Computed values

[HSE06] CuIrSiS4 (Imma), (101) surface, ending in half a plane of Si over Cu, from the bulk band edges: valence band maximum below the vacuum level = 6.0 eV
[r²SCAN] Ga1 In1 O4 Zn1 (No. 63), (001) surface, outermost layer half a plane of InO₂, subsurface ZnGaO₂, from the bulk band edges: valence band maximum below the vacuum level = 6.1 eV
[HSE06] Fe1 Mn1 Te2 (No. 115), (001) surface, outermost layer Te, subsurface MnFe, from the bulk band edges: valence band maximum below the vacuum level = 5.6 eV
[r²SCAN+rVV10] C₁₀H₈CdCl₂N₂ (No. 50), (010) surface, outermost layer 2 H, subsurface 2 H and Cl, from the bulk band edges: valence band maximum below the vacuum level = 6.5 eV
[HSE06] Nb2 O6 V1 (No. 136), (110) surface, outermost layer 3 O, subsurface Nb₄V₂O₆, from the bulk band edges: valence band maximum below the vacuum level = 4.8 eV
[HSE06] Al4 Cd1 O7 (No. 15), (111) surface, outermost layer Cd, subsurface Al, from the bulk band edges: valence band maximum below the vacuum level = 8.7 eV
[r²SCAN] Cs1 F1 O3 S1 (No. 14), (001) surface, outermost layer OF, subsurface 2 O, from the bulk band edges: valence band maximum below the vacuum level = 7.2 eV
[r²SCAN] Sr2YInS5 (Cmc21), (010) surface, ending in S over In, from the bulk band edges: valence band maximum below the vacuum level = 6.4 eV
[HSE06] In2Se5 (I4/m), (110) surface, ending in half a plane of Se over Se and In2Se2, from the bulk band edges: valence band maximum below the vacuum level = 6.2 eV
[HSE06] gurimite (Ba₃V₂O₈), (101̄1) surface, outermost layer half a plane of Ba, subsurface Ba and O, from the bulk band edges: valence band maximum below the vacuum level = 5.6 eV
[r²SCAN] Cu1 Lu3 O6 (No. 2), (012) surface, outermost layer O, subsurface O and LuO, from the bulk band edges: valence band maximum below the vacuum level = 6.4 eV
[r²SCAN] Ba4 Hf3 O12 Ti1 (No. 38), (100) surface, outermost layer BaO, subsurface TiO₂, from the bulk band edges: valence band maximum below the vacuum level = 3.4 eV
[HSE06] UOF4 (R3m), (10-10) surface, ending in half a plane of F over 2 O, from the bulk band edges: valence band maximum below the vacuum level = 11.6 eV
[r²SCAN] LaCuOS (P4/nmm), (102) surface, ending in CuO over LaS, from the bulk band edges: valence band maximum below the vacuum level = 3.9 eV
[r²SCAN] Al1 Cu1 F6 K1 (No. 62), (010) surface, outermost layer half a plane of F, subsurface half a plane of AlF₂, half a plane of F and KCuF₂, from the bulk band edges: valence band maximum below the vacuum level = 7.8 eV
[HSE06] Ga3AlN4 (Cm), (11-1) surface, ending in GaAlN2 over Ga2N2, from the bulk band edges: valence band maximum below the vacuum level = 6.4 eV
[HSE06] In1 S1 Te1 (No. 14), (110) surface, outermost layer Te, subsurface 2 S, from the bulk band edges: valence band maximum below the vacuum level = 5.3 eV
[HSE06] Cs2 O6 S2 (No. 186), (101̄0) surface, outermost layer Cs (out of CsS₂), subsurface O, 2 O, 2 S (out of CsS₂) and 2 O, from the bulk band edges: valence band maximum below the vacuum level = 6.5 eV
[r²SCAN] Na2 Nb2 O21 P6 (No. 176), (112̄0) surface, outermost layer 4 O, subsurface 2 O (out of P₂O₂), half a plane of O, 2 P (out of P₂O₂) and P₄O, from the bulk band edges: valence band maximum below the vacuum level = 10.5 eV
[HSE06] O6 Sr3 W1 (No. 14), (010) surface, outermost layer O, subsurface O and SrO, from the bulk band edges: valence band maximum below the vacuum level = 6.8 eV
[r²SCAN] In1 Li1 O8 W2 (No. 15), (110) surface, outermost layer O, subsurface O, from the bulk band edges: valence band maximum below the vacuum level = 8.9 eV
[r²SCAN] As1 Ca1 Cu1 (No. 194), (101̄2) surface, outermost layer CuAs, subsurface 2 Ca, from the bulk band edges: valence band maximum below the vacuum level = 3.1 eV
[r²SCAN] Al1 In2 N3 (No. 36), (110) surface, outermost layer N, subsurface In, from the bulk band edges: valence band maximum below the vacuum level = 5.7 eV
[r²SCAN] C6 Fe1 K1 La1 N6 (No. 163), (101̄1) surface, outermost layer half a plane of FeN₂, subsurface K, from the bulk band edges: valence band maximum below the vacuum level = 5.9 eV
[HSE06] Ca3 In1 Na3 P4 (No. 186), (213̄0) surface, outermost layer Na (out of NaCa), subsurface Ca, Na (out of NaInP), P, P, NaCa, P, InP (out of NaInP), Ca (out of NaCa) and NaCa, from the bulk band edges: valence band maximum below the vacuum level = 2.8 eV
[HSE06] Lu1 Se2 Tl1 (No. 166), (0001) surface, outermost layer half a plane of Tl, subsurface Se, from the bulk band edges: valence band maximum below the vacuum level = 3.6 eV
[r²SCAN] Cu2 S3 Se1 Si1 Zn1 (No. 8), (001) surface, outermost layer half a plane of Cu, subsurface 2 S, from the bulk band edges: valence band maximum below the vacuum level = 4.9 eV
[r²SCAN+U] Mg1 Mo2 O5 (No. 63), (100) surface, outermost layer Mg1 Mo2 O5, subsurface Mg1 Mo2 O5, from the bulk band edges: valence band maximum below the vacuum level = 4.7 eV
[HSE06] Co1 Cu2 Se4 Sn1 (No. 121), (001) surface, outermost layer half a plane of Cu, subsurface 2 Se, from the bulk band edges: valence band maximum below the vacuum level = 5.4 eV
[r²SCAN+rVV10] Cd1 Sb2 (No. 98), (100) surface, outermost layer 2 Sb, subsurface Sb, from the bulk band edges: valence band maximum below the vacuum level = 5.0 eV
[r²SCAN] TlFe2Se2 (Cmcm), (010) surface, ending in Tl over Se, from the bulk band edges: valence band maximum below the vacuum level = 2.9 eV
[r²SCAN+rVV10] RbNaS (P4/nmm), (100) surface, ending in RbNaS over RbNaS, from the bulk band edges: valence band maximum below the vacuum level = 4.0 eV